DFT results

According to DFT-HSE06, a Ga dangling bond (backed by three N) with added SH near the interface of Al2O3 on Al0.25Ga0.75N(0001) (at a depth of 0.8 Å in Al0.25Ga0.75N, measured from interface 1 between its Ga face (0001) and Al2O3) (remark: one site in one model; the glass itself may hold the carrier; a lower structure may be missing; the passivant also bonds to other atoms; the passivant doesn't stay bonded at the defect; the defect moves or rebonds away from this site; a nearby site is lower; a lower state of another sort isn't counted; its depth differs with its charge; this method missed its lab check) has a transition level above valence band of Al0.25Ga0.75N (+2/+1) of 0.65 eV.
According to DFT-HSE06, an N dangling bond bonded to two Si, close to the interface of Si3N4 on polar Al0.25Ga0.75N faces (a-Si3N4, 5.3 Å from interface 1 on metal-polar Al0.25Ga0.75N(0001)) (remark: one site in one model; this method missed its lab check) has a transition level above valence band of Al0.25Ga0.75N (+1/0) of 1.99 eV and a transition level above valence band of Al0.25Ga0.75N (0/-1) of 2.08 eV.
At the DFT-r2SCAN level, an O vacancy near the SiO2/Al0.25Ga0.75N interface, polar faces of Al0.25Ga0.75N (amorphous SiO2 on Al0.25Ga0.75N(000-1) (N face), interface no. 2, 4.7 Å from the interface into the SiO2, site with 2 Si nearest neighbours) (remark: one site in one model; its rebonding leaves an atom further out short of a bond; the same calculation in HSE06 missed its lab check) shows a transition level above valence band of Al0.25Ga0.75N (+2/0) of 0.91 eV.